trigonal Ru-Co-Ni compound RuCoNi [P3m1], (11-20) surface, 5.1 Å film / vdW-DF-cx / DOS near EF (about ±0.2 eV) 1.724 states/eV per atom / spin polarization near the Fermi level -18.06 % / maximum spin magnetic moment on a single atom 1.673 Bohr magnetons
hexagonal zirconium nitride ZrN [P63/mmc], (10-10) surface, 5.5 Å film / rVV10 / electron work function 3.86 eV; vs lab value: ZrN (Fm-3m): work function = 3.9 eV
scandium silver germanide ScAgGe, (10-10)-cut slab, about 8 Å thick (on the ordered crystal's own axes), with Zn for the outermost Ag / DFT-PBEsol / electron work function 4.01 eV
MnSbS2Br [C2/m], (010) surface, 7.6 Å film / DFT-PBE / maximum spin magnetic moment on a single atom 4.625 Bohr magnetons
1T-HfS2 [P-3m1], sheet, 2 layers / rev-vdW-DF2 / CBM depth below vacuum 5.32 eV
tetragonal ordered Hf0.5Ti0.5N [P4/mmm], As_N (next to 4 Hf and 2 Ti), 25% As / DFT-r2SCAN / DOS near EF (about ±0.4 eV) 0.527 states/eV per atom
monoclinic In3Ga3Se4Te2 [Cm], 2D sheet, 1 layer / HSE06@PBE / CBM depth below vacuum 3.76 eV
potassium hexafluorobismuthate (KBiF6) [Ia-3, No. 206], rubidium substitutional on potassium, 1 out of 4 / DFT-PBE / length of lattice vector a 10.74 Å / mean distance between the dopant and its 6 nearest neighbours 2.848 Å / volumetric strain based on volume per atom 2.326 %
cubic hafnium nickel silicide HfNiSi [F-43m], (110) surface, 6.1 Å film / DFT-HSE06 / calculated energy band gap 0.00 eV
orthorhombic bismuth selenide Bi2Se3 [Pnma], (100) surface, 5.8 Å film / DFT-PBE / CBM depth below vacuum 4.52 eV
tetragonal ordered Ga0.5Sc0.5N [P-4m2], neutral v_N, 32-atom cell, from the pure elements / DFT-r2SCAN / E_f 3.24 eV
tetragonal strontium magnesium tungsten oxide Sr2MgWO6 [I4/m] / SevenNet-l3i5 (machine-learned potential) / average volume per atom 12.9 Å³/atom
diamond-cubic Ge [Fd-3m] / DFT-PBE / length of lattice vector a 5.758 Å / density 5.054 g cm⁻³ / nearest-neighbor distance averaged over all atoms 2.493 Å / average distance from Ge to its 4 nearest neighbors 2.493 Å; vs lab value: a = 5.65 Å (diamond, 290 K), density = 5.33 g/cm³ (300 K)
cubic GaAs, (110) surface, 16.3 Å film / revPBE+D3 / CBM depth below vacuum 3.83 eV; vs lab value: electron affinity = 4.07 eV (single crystal, (110) face, photoelectric threshold minus gap)
rhombohedral Pd-Ni compound PdNi [R-3m] / PET-OMat-S (machine-learned potential) / formation enthalpy 0.05 eV per atom
monoclinic thallium indium phosphide TlInP2 [Cm], Ge_In, under -2% of biaxial strain in the (11-20) plane ({110} on the underlying cubic axes), 1 in 9 / DFT-PBE / energy of substitution 0.89 eV